Formula & Space group & Case & Method & Remark & Result & experimental value \\
\hline
Al4CuTi & Cmmm & - & SevenNet-l3i5 (machine-learned potential) & - & volume 18.0 Å³/atom & - \\
ordered MoSi0.5Ge1.5 & Cm & - & LDA & doubtful: it includes the strain energy of another functional's geometry & formation energy -0.30 eV/atom & - \\
YHfRuIr & I4/mmm & - & MACE-MPA-0 (machine-learned potential) & - & shear modulus (Hill average) 64.11 GPa; Young's modulus (Hill average) 169.8 GPa; highest zone-centre vibration of the computed cell 188.2 cm⁻¹; energy of mixing from YHfIr2 and YHfRu2 in the P4/mmm structure -32.38 meV/atom; Poisson's ratio (Hill average) 0.324; longitudinal speed of sound in a polycrystal 4.443 km/s & - \\
CsAlC2O6 & R-3 & - & PBEsol & - & static dielectric constant 6.6 & - \\
N3Sn2Y & P-3m1 & - & AM05+SOC & - & volume 14.1 Å³/atom & - \\
Li2S3Si & Cmc21 & under 4 GPa pressure & PBEsol & - & static dielectric constant 6.8 & - \\
Al3Cu3MoNb & P4mm & - & PBEsol & - & resistivity at 300 K 63.7 μΩ cm & - \\
CsRbSb2STe3 & P1 & - & r2SCAN+D3(BJ)-ATM & - & hole mass (harmonic mean over directions) 1.867 m_e & - \\
Br6TiV & P-31m & - & HSE06+D3(BJ) & doubtful & hole mass (harmonic mean over directions) 1.369 m_e & - \\
ordered Zn0.2Cd0.8S0.4Te0.6 & R3m & - & r2SCAN+D3(BJ) & doubtful: it includes the strain energy of another functional's geometry & formation energy -0.61 eV/atom & - \\
Ba2O6PbTi & Amm2 & - & AM05 & doubtful: it includes the strain energy of another functional's geometry & formation energy -2.44 eV/atom & - \\
ordered Mg0.5Zn0.5Rh & Fm-3m & at the lattice parameters of MgRh2Si & vdW-DF-C09 & - & calculated band gap 0.00 eV & - \\
Al2Mn3Nb & P4/mmm & - & LDA & - & density of states within about 0.2 eV of the Fermi level 0.969 states/eV per atom; spin polarisation near the Fermi level -73.18 %; largest spin moment on one atom 1.727 μB & - \\
Cu3Pd & Pmm2 & - & PET-MAD-S 1.6 (machine-learned potential) & - & formation energy -0.07 eV/atom & - \\
RuTi4W & P4/mmm & - & MACE-MPA-0 (machine-learned potential) & - & volume 15.8 Å³/atom & - \\
Cl2H4LuS4Y & Pm & - & DD-RSH-CAM & - & calculated band gap 4.34 eV & - \\
CrIr2 & Fmmm & - & PBEsol & doubtful: it relaxed to a cell whose proportions differ from the given one's by over 8% & bulk modulus 352 GPa & - \\
S3Se3Sn2Zr & P3m1 & - & HSE06+D3(BJ) & - & calculated smallest direct gap 1.883 eV; hole mass (harmonic mean over directions) 0.351 m_e & - \\
niobium trialuminide (NbAl3) & P63/mmc & - & r²SCAN & - & density 4.560 g/cm³; mean distance to the nearest neighbour 2.762 Å; lattice constant a 5.587 Å; lattice constant c 4.685 Å; mean distance from the Nb site to its 12 nearest neighbours 2.826 Å & NbAl3 (I4/mmm): density = 4.5 g/cm³ \\
AlCaRhZr & F-43m & - & r²SCAN & doubtful & electron effective mass 0.29 m_e & - \\
B3Ca5FO9 & Cm & uniaxial strain ∥ [010]: +1.5% & PBEsol & - & energy relative to the unstrained cell 1.084 meV/atom; uniaxial stress, positive in tension 1.869 GPa & - \\
Ge2S6Sn & C2/c & - & PBEsol & - & calculated smallest direct gap 1.742 eV & - \\
CuMoZn & P4mm & at the lattice parameters of MoIrZn & AM05 & - & density of states within about 0.2 eV of the Fermi level 0.457 states/eV per atom & - \\
ordered La3PSe1.5S0.5 & C2 & - & HSE06 & - & formation energy -2.15 eV/atom & - \\
At3KNa2 & P-3m1 & - & DD-r2SCANH & - & calculated band gap 4.82 eV & - \\
CuPdV2 & P4/mmm & at the lattice parameters of V2NiCu & r²SCAN & - & resistivity times mean free path, ρλ (in the basal plane) 5.441 10⁻¹⁶ Ω m²; resistivity times mean free path, ρλ (along c) 11.25 10⁻¹⁶ Ω m² & - \\
CdRhNiIn & F-43m & - & PBEsol & - & volume 15.4 Å³/atom & - \\
AgMgPdZr & F-43m & - & LDA & - & density of states within about 0.2 eV of the Fermi level 0.751 states/eV per atom; mean Fermi velocity 4.085 10⁵ m/s & - \\
LiCuIn2Te3Se & Cm & - & PBEsol & - & transverse speed of sound in a polycrystal 1.718 km/s; elastic Debye temperature 186.1 K & - \\
BaBi2O6 & P-31m & - & LDA & - & electron effective mass 0.42 m_e & - \\
Pd5RhV2 & I4/mmm & - & PBEsol & - & formation energy -0.24 eV/atom & - \\
Ca2O4Zr & Pbam & - & r²SCAN & - & hole mass (harmonic mean over directions) 1.747 m_e & - \\